DFT results

Crystal; Space group; Method; ħω_p [eV]; √⟨v_F²⟩ [×10⁵ m/s]; Bulk resistivity × electron mean free path [×10⁻¹⁶ Ω m²]; Minimum unscreened plasma frequency [eV]; Maximum plasma energy ħω_p [eV]; Figure of merit ρλ along the optimal transport axis [×10⁻¹⁶ Ω m²]
BiPt2Ca2; C2/c; r²SCAN; 3.09; 4.59; 25.1; 2.18; 4.01; 15.9
Ba2PdGe6; P-3m1; r²SCAN; 3.32; 6.30; 30.0; 3.12; 3.42; 28.1
In3Ag2Y3; P-62m; r²SCAN; 4.08; 5.49; 16.9; 3.18; 5.45; 9.65
Ga2PtIrCa; P4/nmm; r²SCAN; 4.54; 6.22; 15.4; 3.18; 5.08; 12.4